reaction Ru(CH2CHCHCH2)(PhEt)* → Ru(CH2CHCHCH2)* + PhEt* on Ru(0001) precovered with 3.8 NH per nm², 1.59 nm² cell, PhEt: ethylbenzene; rev-vdW-DF2; TS Ru···C distance (bond cleavage): 2.54 angstrom; TS imaginary mode frequency with a frozen slab (absolute value): 107 cm^-1; q<sub>Bader</sub>(ads) at the TS: -0.48 e